First-principles data

- trigonal GeSSe [P3m1, No. 156], V_S^× (site 2 of 2), 24-atom cell: HSEsol (remark: doubtful: the moment doesn't fit the electron count, so bands are partly filled on this k-mesh) computed energy of the lowest unoccupied state relative to the highest occupied state 0.000 eV, total spin moment per cell 0.992 μB, maximum spin magnetic moment on a single atom 0.106 μB
- monoclinic ordered Ga0.4In0.6As [Cm, No. 8], V_As^× (site 4 of 5), 40-atom cell: r2SCAN computed energy of the lowest unoccupied state relative to the highest occupied state 0.000 eV
- hexagonal ordered Si0.25Ge0.75 [P-6m2, No. 187]: GFN1-xTB (tight binding) computed energy of the lowest unoccupied state relative to the highest occupied state 0.000 eV
- orthorhombic Ge2Si5 [Imm2, No. 44], Cu_i^×, 28-atom cell: HSE06 computed energy of the lowest unoccupied state relative to the highest occupied state 0.000 eV